Calculated properties

## amorphous 2:1:2 indium-gallium-zinc oxide, In atom (bonded to 4 O; to 5 O without the defect; 3.95 Å from the defect) at interstitial H (charge -1; as H on metal; nearest metals Zn at 1.6 Å, In at 2.1 Å, Zn at 2.5 Å, Ga at 2.5 Å and Zn at 3.2 Å)
r2SCAN results
remark: not checked against measurements; a learned potential made the glass; usually not the lowest form at this charge; includes a lasting rearrangement of the glass; without the cell's charged background, about 0.2 eV higher per unit of positive charge; with the core hole its sign may differ
initial-state In 1s core-level shift (CLS) from the mean In binding energy in the defect-free film: 0.53 eV
ΔEB(In 1s, initial state) with respect to the same site in the defect-free cell: 0.28 eV

## free-standing (112) slab of tetragonal (P42/nmc) ZrO2 with 8 cation layers, indexed on a 3.6 × 3.6 × 5.2 Å cell, with 1 NH3 taken up on each face per 37 Å² cell
r2SCAN+rVV10 results
remark: not checked against measurements; it may have no barrier to the lower form; sensitive to the arrangement of H; only metastable
mean d(cation–NH2) for NH2 bonded to 1 cation on the face with lower E_vac: 2.05 Å
average net Bader charge of NH2 with 1 cation neighbor at the lower-vacuum-level surface: -0.58 e
mean d(M–O_3c) on the lower-E_vac face: 2.10 Å
mean net Bader charge of O with 3 nearest-neighbor cations at the face with the lower E_vac: -1.32 e
mean d(cation–OH) for OH bonded to 1 cation on the face with lower E_vac: 1.97 Å
average net Bader charge of OH with 1 cation neighbor at the lower-vacuum-level surface: -0.65 e

## monoclinic HfO2, substitutional N impurity at the O site (N_O), on the O site with 4 Hf neighbours at a mean 2.20 Å, net spin 1 μB at charge 0 and 0 μB at charge -1, in a metastable form at charge 0
HISS results
remark: one charge is never the lowest (negative U); such values missed their lab check
vertical photoluminescence energy for electron capture at charge 0: 3.06 eV
E_opt (vertical), electron photoionization to the conduction band from charge -1: 5.75 eV

## amorphous 2:2:1 indium-gallium-zinc oxide, In atom (bonded to 6 O; to 5 O without the defect; 2.63 Å from the defect) at interstitial H (charge +1; as a hydroxyl; nearest metals Ga at 2.4 Å, In at 2.6 Å, In at 2.7 Å, In at 3.0 Å and Ga at 3.3 Å)
r2SCAN results
remark: not checked against measurements; a learned potential made the glass; includes a lasting rearrangement of the glass; without the cell's charged background, about 0.2 eV higher per unit of positive charge; with the core hole its sign may differ
initial-state In 1s core-level shift (CLS) from the mean In binding energy in the defect-free film: 0.46 eV
ΔEB(In 1s, initial state) with respect to the same site in the defect-free cell: 0.13 eV

## gaseous [La(NH2)3]2
PBE0-D3(BJ) results
d_min(La-N), central atom to ligand: 2.302 Å
longest La–N coordination distance at the La center: 2.576 Å
IAO atomic charge at the La centre: 1.25 e
Q_Bader of the central La: 2.11 e
d(M···M), M = central atom: 3.186 Å

## fragmentation of an isolated SnH3(CF3) molecule into SnH3⁻ and CF3 upon electron attachment
PBE0-D3(BJ)//ωB97X-D3(BJ) results
remark: not checked against measurements
reaction threshold energy from thermochemistry at 0 K: 0.86 eV

## low-density a-InGaZnO4 model with ρ = 4.75 g·cm⁻³, Zn atom (bonded to 4 O at 1.91 to 1.99 Å), defect-free, quenched sample 6
HSE06 on r2SCAN geometries results
remark: such values missed their lab check; a learned potential made the glass; the sign means little, as η is near 1
C_Q(⁶⁷Zn): -18.9 MHz

## amorphous Al2O3 with 7.2 OH per nm², reaction [C2H3O2]* + MoCp2H2 → H* + [C2H3O2]MoH(C5H5)2* (MoCp2H2 = bis(cyclopentadienyl)dihydridomolybdenum) at a full inhibitor layer of acetic acid (bound by AcOH + OH* → C2H3O2* + H2O; 5.4 per nm²), 1.11 nm² cell, gas at 10 Pa
transition-state theory on rev-vdW-DF2//r2SCAN+rVV10 results
remark: not checked against measurements; a higher saddle may lie on the way; an unconfirmed saddle; one patch of a glass that a learned potential made; other bonds change too; the reference layer relaxed to a lower form; the slab has a lower form; with estimated vibrations
Arrhenius Ea of the reaction from the adsorbed state at 250 °C: 3.36 eV
log10 k_fwd (k_fwd in s⁻¹, adsorbed reactant) at 250 °C: -20.1
log10 of the reverse rate constant in s⁻¹ at 250 °C: -1.3
log10 of forward reaction events per site per second at 250 °C, disregarding the reverse reaction: -28.9

## Ca-substituted perovskite SrHfO3 (6 Ca on Sr sites per 8 formula units), one quasi-random cell, stress-free, space group P21/m, pseudocubic axes a ≤ b ≤ c
LDA results
remark: not checked against measurements
unit-cell edge length a: 3.957 Å
unit cell parameter b: 3.964 Å
c-axis lattice constant: 3.974 Å
V_cell/Z: 62.30 Å^3
average M–X–M angle between connected octahedra: 147.3 degrees
maximum absolute deviation of the lattice angles α, β, γ from 90°: 1.6 degrees

## SiH3Cl on an initially clean (010) face of NiSi, orthorhombic Pnma cell, shortest axis b, coverage 0.89 per nm², intact
rev-vdW-DF2 results
remark: may include a relaxation of the slab itself; partly dissociated, with a bond stretched by over 18%; the thin slab distorts; the surface is metastable, as it has a lower form; at best metastable, as a reacted form is lower in r2SCAN+rVV10
shortest interfacial Cl-Ni bond, adsorbate Cl to substrate Ni: 2.31 Å

## polar orthorhombic (Pca2_1) ZrO2, Al on 6.25% of cation sites, Ce on 3.12% of cation sites, compensating O vacancies on 1.56% of O sites, stress-free, one quasi-random Zr29Al2CeO63 cell, uniform polarization reversal with the polar and spacer layers swapping roles
r2SCAN+rVV10 results
remark: not checked against measurements
switching barrier Eb: 31.9 meV per formula unit
ΔE between final and initial polarization states, E_final − E_initial, with dopants kept on their original sites: 18.6 meV per formula unit
spontaneous polarisation along c, taken as half the switched charge: 44.8 μC/cm2

## Al7BN8 (space group No. 8), substitutional In impurity at the Al site (In_Al), an ordered alloy, on the 4b site with 4 N neighbours at a mean 1.90 Å
DD-RSH-CAM results
remark: a charge may not be stable; the carriers may be the host's own
acceptor level (-1/0) above Ev: 5.26 eV
acceptor level (-1/0) below Ec: 0.65 eV
double acceptor level (-2/-1) above Ev: 5.36 eV
double acceptor level (-2/-1) below Ec: 0.55 eV

## β-Si3N4 (space group No. 176), P–O defect pair (P_Si–O_i), charge 0, spin 1/2, about Cs symmetry, nucleus: Si with 4 N at 1.73 to 1.74 Å, 3.35 Å from the atom with the most spin, mean of 2 alike
PBEsol on HSE06 geometries results
remark: the isotropic part lacks core polarization
isotropic ²⁹Si hyperfine parameter A_iso: 3.10 MHz
axial spin-dipolar term b of the ²⁹Si A-tensor (A∥ = a_iso + 2b): -0.56 MHz

## Al0.5Ga0.5As(110) surface without adsorbates, reaction PH3(g) → PH2* + H* (dissociative adsorption; PH2 goes to the Ga atom and H to the As atom) at two bonded surface atoms (bare Ga and bare As), 1.36 nm² cell
RPBE//r2SCAN+rVV10 results
remark: not checked against measurements; one random arrangement of the alloy
adsorption energy prior to reaction, negative for binding: -0.20 eV
E(product) − E(separated reactants): 0.06 eV

## GaN(0001) with NH2 (θ = 3/4) and NH3 (θ = 1/4) coadsorbed on separate top-layer Ga atoms, surface N atom (bonded to 3 H and Ga; donating 3 H bonds to N; level with the surface's top heavy atom; one of 3 alike)
r2SCAN ΔSCF on r2SCAN+rVV10 geometries results
remark: its lab check passed, but had no case like this; the slab has an unscreened polarization field; the slab's own field lowers the top's lines by roughly 0.2 eV against the substrate's
N 1s CLS relative to the substrate component: 2.83 eV
N 1s XPS shift due to initial-state effects, measured from the substrate's own peak: 1.23 eV

## amorphous SiO2 with 4.1 OH per nm², In atom (bonded to 3 Cl, and to O of the surface) of intact adsorbed InCl3, coverage 0.69 per nm²
r2SCAN ΔSCF on r2SCAN+rVV10 geometries results
remark: not checked against measurements; one small patch, and a learned potential made the glass; the surface is metastable, as it has a lower form
In 3d5/2 chemical shift referenced to the indium atom bonded to 3 Cl in the free InCl3 molecule: -1.54 eV
In 3d5/2 XPS shift due to initial-state effects, relative to In with 3 bonded Cl neighbors in InCl3 vapor: -0.86 eV
final-state contribution to the In 3d5/2 core-level shift relative to In bonded to 3 Cl in gas-phase InCl3: -0.68 eV

## reaction Rh(Me-amd)(CO)2(g) → Rh(s) + 1/2 CH3NC(CH3)NCH2(g) + HCN(g) + 2 CO(g) + CH4(g), Me-amd: N,N'-dimethylacetamidinate
RPBE//rev-vdW-DF2 results
remark: this method missed its lab check, putting depositions too far uphill
E_elec(products) − E_elec(reactants): 2.21 eV
reaction Gibbs energy at 200 °C with all gaseous species at partial pressures of 1 bar: -0.45 eV
reaction Gibbs energy at 300 °C with all gaseous species at partial pressures of 1 bar: -0.95 eV
reaction Gibbs energy at 400 °C with all gaseous species at partial pressures of 1 bar: -1.43 eV

## the aqueous cleavage of the Si-Cl bond of Si(OH)3-Cl by water (helped by HF), 3 further explicit waters, etchant at 1 mol/L, direct path with no adduct
DLPNO-CCSD(T)/CBS//B3LYP-D4 plus ωB97M-V/SMD solvation results
remark: this method missed its lab check; the change with temperature is unreliable
log₁₀(k_TST/s⁻¹) per bond (80 °C, [etchant] = 1 M): 2.6

## aqueous cleavage of the Si-Si bond of SiH2(OH)-SiH2CH3 (a cluster model of carbon-doped silicon) by HF2⁻, 3 further explicit waters, etchant at 1 mol/L, associative path
ωB97M-V/SMD//B3LYP-D4 results
remark: this method missed its lab check
gas-phase electronic contribution to ΔG‡ at 25 °C: -52.3 kJ mol⁻¹
continuum solvation term of the activation Gibbs energy ΔG‡ at 25 °C: 80.0 kJ mol⁻¹
zero-point vibrational energy (ZPVE) contribution to the Gibbs energy of activation at 25 °C: 7.0 kJ mol⁻¹
thermal enthalpy contribution to the Gibbs free energy of activation at 25 °C: -2.4 kJ mol⁻¹
-TΔS term in the Gibbs free energy barrier at 25 °C: 57.1 kJ mol⁻¹

## amorphous 1:1:4 indium-gallium-zinc oxide, O atom (bonded to 1 In, 1 Ga and 1 Zn; to 1 In, 1 Ga and 2 Zn without the defect; 2.37 Å from the defect) at an O vacancy (charge +2; the missing O was bonded to 2 In and 2 Zn; nearest metals Zn at 2.4 Å, In at 2.4 Å, In at 2.4 Å, Zn at 2.9 Å and Zn at 3.4 Å)
r2SCAN results
remark: such values missed their lab check; a learned potential made the glass
C_Q(¹⁷O): 5.13 MHz
ηQ: 0.31

## the gas-phase silylation WF6 + SiHCl3 → W(SiCl3)F5 + HF
ωB97X-D3(BJ) results
W–F interatomic distance for the bond that reacts in the first reactant: 1.84 Å
Mayer bond order of the first reactant's reacting tungsten–fluorine bond: 1.09
W partial charge in the first reactant (Hirshfeld scheme): 0.99 e
reacting H-Si bond distance in reactant 2: 1.47 Å
H–Si Mayer bond order in the second reactant (reacting bond): 0.94

## Li/Ta co-substituted wurtzite AlN with cation-site fractions of 8.33% Li and 8.33% Ta, stress-free, one quasi-random Al40Li4Ta4N48 cell
HSE06 results
remark: not checked against measurements
unit-cell edge length a: 3.166 Å
c-axis lattice parameter: 4.944 Å

## amorphous In-Ga-Zn oxide (In:Ga:Zn = 1:1:2), O atom (bonded to 1 Ga and 2 Zn; 1.91 Å from the defect) at interstitial H (charge -1; as a hydroxyl; nearest metals Ga at 2.5 Å, In at 2.7 Å, Ga at 2.8 Å, In at 3.0 Å and Zn at 3.1 Å)
HSE06 on r2SCAN geometries results
remark: such values missed their lab check; a learned potential made the glass; the structure isn't a minimum in HSE06; metals trap two of the electrons, and in HSE06 such forms are almost never as stable as charge +1; includes a lasting rearrangement of the glass
C_Q(¹⁷O): 3.01 MHz

## Si0.5Ge0.5(100) with 6.5 O atoms per nm² adsorbed onto its 2×1 phase of doubly H-occupied dimers (one H on each atom), removal of one surface atom as GeH(g), 1.23 nm² cell
r2SCAN+rVV10 results
remark: not checked against measurements; a rebuilt layer, which a real surface needn't reach; an upper bound; one random arrangement of the alloy
E_removal (easiest site found, any ligands from the surface): 4.83 eV

## gas-phase reaction Al(dmap)I2 → Al(CH3)I2 + CH3N(CH3)CH2CHO, dmap: 1-dimethylamino-2-propoxide
PBE0-D3(BJ) results
remark: the same calculation in ωB97M-V missed its lab check on main-group barriers; the saddle lies below the separated products
activation enthalpy of an individual reaction step at 298 K: 276.1 kJ mol⁻¹
single-step activation entropy at 298 K and 1 bar: 0 J/(mol K)

## otherwise H-covered Si(001)-2×1, reaction SiH3Cl(g) → SiH2Cl* + H* (dissociative adsorption) at the two atoms of one dimer (bare Si and bare Si), 2.36 nm² cell
transition-state theory on rev-vdW-DF2//r2SCAN+rVV10 results
remark: r2SCAN+rVV10 missed its lab check on barriers
log10 r (r in s⁻¹ per free site), from the gas phase at 1 Torr and 400 °C: 3.1
log10 r (r in s⁻¹ per free site), from the gas phase at 1 Torr and 600 °C: 2.8
log10 r (r in s⁻¹ per free site), from the gas phase at 1 Torr and 800 °C: 2.7
log10 r (r in s⁻¹ per free site), from the gas phase at 1 Torr and 1000 °C: 2.6
log10 of the rate coefficient in s⁻¹ for crossing the barrier out of the adsorbed state at 400 °C: 11.4
log10 of the rate coefficient in s⁻¹ for crossing the barrier out of the adsorbed state at 600 °C: 11.5

## free-standing (101) slab of polar orthorhombic (Pca21) Hf0.5Zr0.5O2 with 16 cation layers, polar axis c, Hf and Zr in alternate planes, bare
r2SCAN+rVV10 results
remark: not checked against measurements; unsure, as the film's gap is nearly or fully closed in r2SCAN+rVV10; it may have no barrier to the lower form; only metastable
vacuum level of the positively polarized surface relative to the negatively polarized surface: -4.65 eV

## alpha-SnO (space group P4/nmm), interstitial H, with the pure elements as reservoirs
rev-vdW-DF2 with HSE06 band edges results
remark: an unsure finite-size correction; not checked against measurements
defect formation energy E^f for a mid-gap Fermi level: 1.27 eV
thermodynamically stable charge state at EF = E_VBM + Eg/2: 1 e

## gaseous AsHEt, name: ethylhydridoarsenic
PBE0-D3(BJ)//ωB97X-D3(BJ) results
adiabatic ionization energy: 7.89 eV

## atomic H adsorbed on Si-terminated CoSi2(111) precovered with 13.5 Si per nm², 1.12 nm² cell
rev-vdW-DF2 results
nearest-neighbour H_ads–Si_surf distance: 1.50 Å

## CsCl-type NiAl
r2SCAN (VASP) results
remark: not checked against measurements
AFS (sum of spin-up and spin-down): 42.0 Å⁻²
Fermi velocity averaged over the Fermi surface: 7.85 ×10⁵ m/s
N(EF): 0.399 states/(eV atom)

## Li/Si co-substituted wurtzite AlN with cation-site fractions of 12.5% Li and 25% Si, stress-free, one quasi-random Al30Si12Li6N48 cell
r2SCAN+rVV10 results
remark: this method missed its lab check
in-plane optical dielectric constant (perpendicular to c): 4.25
electronic dielectric constant along [0001]: 4.44